First-principles data

orthorhombic germanium selenide, 2D form, number of layers: 3
functional: rev-vdW-DF2
cleavage energy: 0.50 J m⁻²

BiSbTe3 (P2/m), sheet, 1 layer
functional: PET-MAD-S 1.6+D3(BJ) (machine-learned potential)
cleavage energy: 0.34 J m⁻²

thallium(I) oxide (R-3m), 2D form, number of layers: 2
functional: LDA
cleavage energy: 0.31 J m⁻²

MoS₆Sn₂ (C2/m), 2D form, number of layers: 2
functional: vdW-DF
cleavage energy: 0.20 J m⁻²

MoNbSe₄ (Pmmn), 2D form, thickness 1 layer
functional: PBE+D3(BJ)
cleavage energy: 0.60 J m⁻²

ordered HfSe₁.₅S₀.₅ (Cm), 2D form, number of layers: 3
functional: PBE+D3(BJ)
cleavage energy: 0.43 J m⁻²

SSeSn (P2₁/m), 2D form, thickness 1 layer
functional: PBE+D3(BJ)
cleavage energy: 0.33 J m⁻²

claudetite (arsenic trioxide), 2D form, number of layers: 2
functional: MACE-MPA-0+D3(BJ) (machine-learned potential)
cleavage energy: 0.44 J m⁻²

3R-MoSSe (R3m), 2D form, thickness 1 layer
functional: PET-OMAD-S+D3(BJ) (machine-learned potential)
cleavage energy: 0.90 J m⁻²

TiS2 (P-3m1), sheet, 1 layer
functional: r2SCAN+rVV10
cleavage energy: 0.34 J m⁻²

Janus PtSSe, 2D form, number of layers: 2
functional: PBE+D3(BJ)
cleavage energy: 0.71 J m⁻²

nickel bromide (R-3m), 2D form, thickness 1 layer
functional: rVV10
cleavage energy: 0.29 J m⁻²